Within PET-OMat-S (machine-learned potential), trigonal Pd3Co7 [#156] is found to have a lowest zone-center optical phonon frequency (negative if imaginary) of 41.33 cm⁻¹. Within PET-MAD-S 1.6+D3(BJ) (machine-learned potential), monoclinic AuGaS3 [#15] (remark: without LO-TO splitting) is found to have a top zone-centre optical mode of 367 cm⁻¹. Within DFT-PBEsol, anti-CdCl2-type cesium oxide [#166] ((0001) in-plane biaxial strain of +1%) is found to have a lattice constant a of 4.166 Å, a c lattice constant of 20.52 Å, a density ρ of 4.551 g/cc, a mean nearest-neighbour distance of 2.832 Å, a shortest center-to-vertex distance in the O coordination polyhedron of 2.832 Å and a longest O–neighbour distance in the first coordination sphere of 2.832 Å. Experimentally, unstrained Cs2O (anti-CdCl2 type, R-3m) has a = 4.269 Å. Experimentally, unstrained Cs2O (hexagonal, R-3m) has a density of 4.65 g/cm³ (298 K). Rb3Na2Br5 [I4/mmm] (+1.5% biaxial strain in the (001) plane) was studied in RPBE, where its theoretical electronic band gap equals 3.9 eV.